Calculations on a SrAuGa<sub>2</sub>Sn(100) slab (Imm2) (4.4 Å thin film) with mBEEF yield a work function Φ of 4.04 eV. With DFT (PBEsol), we obtain for TaVO<sub>5</sub> (P-1) a ΔE<sub>f</sub> of -2.52 eV per atom. With DFT (PBEsol), we obtain for AgInSn<sub>2</sub> (P4/mmm) (remark: without LO-TO splitting) a highest optical phonon frequency at Γ of 112 cm^-1. With r2SCAN meta-GGA, we obtain for the (001) surface of LaPt2Zn4 (P42/mnm) (10.5 Å film) a work function Φ of 3.97 eV. Calculations on Ba<sub>2</sub>SrSTeSe (Pm) with SevenNet-0 (machine-learned potential) yield a G<sub>VRH</sub> of 18.52 GPa, an aggregate Young's modulus Y (VRH) of 47.40 GPa, an ω<sub>max</sub>(Γ) of the simulation cell of 201.6 cm^-1, a ΔE<sub>mix</sub> vs. P2/m Ba<sub>3</sub>STeSe and P2/m Sr<sub>3</sub>STeSe of 5.790 meV/atom, a Poisson's ratio (Hill) of 0.280 and a longitudinal wave speed c<sub>L</sub> in a polycrystal of 3.632 km/s. Calculations on the (100) surface of Mg2Cd3Te5 (Imm2) (9.2 Å film) with r2SCAN meta-GGA yield an EA of 3.46 eV. Calculations on a slab model of the (010) surface of Nb<sub>3</sub>MoRu<sub>2</sub> (~13 Å thick ({110} of the parent cubic lattice)) with r2SCAN meta-GGA yield a work function Φ of 4.50 eV. With DFT (PBEsol), we obtain for the (11-20) surface of Mg2InN (P63/mmc) (8.0 Å film) a specific surface energy of 1.18 J/m^2. Calculations on the (100) surface of CaGa3Al (I4mm) (13.0 Å film) with HSE06 hybrid DFT yield a work function Φ of 3.91 eV. With HSE06 hybrid DFT, we obtain for a Co<sub>2</sub>PtNi<sub>2</sub>(110) slab (I4/mmm) (5.5 Å thin film) a calculated electronic band gap of 0.00 eV. Calculations on Ta<sub>Y</sub> in Mg<sub>7</sub>Y<sub>3</sub>Ru (P6<sub>3</sub>/mmc) (1/12 substitution) with r²SCAN+SOC yield a near-Fermi-level density of states (DOS, window half-width ≈ 0.4 eV) of 0.608 states/eV per atom. Calculations on Ar<sub>i</sub><sup>0</sup> in cupric sulfate (P-42c) (supercell size: 24 atoms, reference: pure elements) with DFT (PBEsol) yield an E<sub>f</sub> of 1.73 eV. With HSE12s, we obtain for In<sub>Pd</sub> (site 2 of 4) in HfPd<sub>9</sub>Zn<sub>2</sub> (P4/mmm) (1/36 substitution) a near-Fermi-level density of states (DOS, window half-width ≈ 0.4 eV) of 0.467 states/eV per atom. Calculations on a LaYNi<sub>2</sub>Ge<sub>4</sub>(110) slab (Amm2) (4.4 Å thin film) with MS-B86bl yield a near-Fermi-level density of states (DOS, window half-width ≈ 0.2 eV) of 0.590 states/eV per atom. Calculations on Ca<sub>Y</sub> in YRu<sub>2</sub>CP (C2/c) (1/6 substitution) with r2SCAN meta-GGA yield a substitutional energy of 1.03 eV. With PET-OMat-S (machine-learned potential), we obtain for LaPdSi (P6<sub>3</sub>/mmc) (remark: without LO-TO splitting) a highest optical phonon frequency at Γ of 290 cm^-1. With MACE-MPA-0 (machine-learned potential), we obtain for SrMg<sub>3</sub>La<sub>2</sub> (P4/mmm) a V/N of 32.7 Å³/atom. With DFT (PBEsol), we obtain for the (100) surface of KGdPdO3 (C2/m) (12.5 Å film) a magnetic moment of 1.17 Bohr magnetons per atom. With DFT (PBEsol), we obtain for a PdAuIn<sub>2</sub>(110) slab (Fm-3m) (7.0 Å thin film) a specific surface energy of 0.68 J/m^2. With HSE06 hybrid DFT, we obtain for a WTi<sub>3</sub>Mo<sub>2</sub>C<sub>6</sub>(100) slab (C2/m) (9.2 Å thin film) a work function Φ of 3.95 eV. Calculations on Cd<sub>Sn</sub> in RuCuSn<sub>4</sub> (Fmmm) (1/16 substitution) with r2SCAN meta-GGA yield a near-Fermi-level density of states (DOS, window half-width ≈ 0.4 eV) of 0.397 states/eV per atom. Calculations on a two-dimensional crystal of Sn<sub>4</sub>GeSe<sub>10</sub> (C2/m) (1 monolayer) with HSE03 yield a calculated electronic band gap of 1.03 eV. Calculations on HfMoSi (P-62m) with PET-OMAD-S (machine-learned potential) yield a ΔE<sub>f</sub> of -0.72 eV per atom. Calculations on an AuAl<sub>8</sub>(001) slab (I4/mmm) (6.0 Å thin film) with r2SCAN meta-GGA yield a work function Φ of 4.63 eV. With HSE06 hybrid DFT, we obtain for the (110) surface of SnTe3 (P4/mmm) (12.6 Å film) (remark: doubtful) a work function Φ of 4.56 eV. Calculations on Fe<sub>Ru</sub> in Ru<sub>2</sub>Co<sub>3</sub>Cu<sub>5</sub> (P-6m2) (doped with 25% iron) with DFT (PBEsol) yield a near-Fermi-level density of states (DOS, window half-width ≈ 0.4 eV) of 0.872 states/eV per atom, a spin polarization near the Fermi level of -10.97 %, a total spin magnetic moment of the cell of 9.076 Bohr magnetons and a maximum local spin moment of 2.087 Bohr magnetons. With HSE06 hybrid DFT, we obtain for Ta<sub>Ni</sub> in rhombohedral trinickel carbide (doped with 4.17% tantalum) a near-Fermi-level density of states (DOS, window half-width ≈ 0.4 eV) of 0.326 states/eV per atom. Calculations on a TiNbMnRu(110) slab (P4mm) (15.0 Å thin film) with PET-OMat-S (machine-learned potential) yield a specific surface energy of 2.45 J/m^2. Calculations on a Ru<sub>3</sub>PtGeSi<sub>3</sub>(110) slab (P4mm) (8.5 Å thin film) with r2SCAN meta-GGA yield an average nearest-neighbour interatomic distance of 2.453 Å, a slab thickness between the outermost nuclei of 7.083 Å and a shortest interatomic distance d<sub>min</sub> of 2.334 Å. With AM05, we obtain for the (100) surface of NbSiSb (P4/nmm) (9.1 Å film) a near-Fermi-level density of states (DOS, window half-width ≈ 0.2 eV) of 0.558 states/eV per atom. With r2SCAN meta-GGA, we obtain for In<sub>2</sub>AlN<sub>3</sub> (Cm) an a-axis lattice constant of 12.40 Å, a unit-cell parameter b of 3.382 Å and a lattice parameter c of 8.133 Å. Calculations on Pb<sub>In</sub> in InGaNAs (P3m1) (1/9 substitution) with r2SCAN meta-GGA yield a near-Fermi-level density of states (DOS, window half-width ≈ 0.4 eV) of 0.150 states/eV per atom.